| formula | case | functional | remark | ⁶⁷Zn NMR quadrupolar coupling parameter C_Q [MHz] |
|---|---|---|---|---|
| glassy InGaZnO4 | Zn atom (bonded to 4 O; 3.71 Å from the defect) at an O vacancy (charge 0; the missing O was bonded to 3 In and 1 Zn; nearest metals In at 1.5 Å, In at 2.0 Å, In at 2.4 Å, Zn at 2.5 Å and Zn at 3.1 Å) | HSE06 on r2SCAN geometries | such values missed their lab check; a learned potential made the glass | 21.4 |